{"compound": "gas-phase dissociation SiF2(OMe)⁻ → SiF(OMe)⁻ + F", "method": "ωB97M-V//ωB97X-D3(BJ)", "remark": "not checked against measurements", "fragmentation energy at 0 K [eV]": 6.59}
{"compound": "the gas-phase dissociation GaMe3(PH3)⁻ → GaMe2(PH3)⁻ + CH3", "method": "ωB97M-V//ωB97X-D3(BJ)", "remark": "not checked against measurements; the ion is at best metastable; a dipole-bound anion wouldn't show in this basis", "fragmentation energy at 0 K [eV]": 2.14}
{"compound": "gas-phase dissociation GaMe2(OSiMe3)⁺ → GaMe(OSiMe3)⁺ + CH3", "method": "ωB97M-V//ωB97X-D3(BJ)", "remark": "not checked against measurements", "fragmentation energy at 0 K [eV]": 0.78}
{"compound": "SO₂F⁺ → F⁺ + SO₂ in the gas phase", "method": "ωB97M-V//ωB97X-D3(BJ)", "remark": "not checked against measurements", "fragmentation energy at 0 K [eV]": 8.58}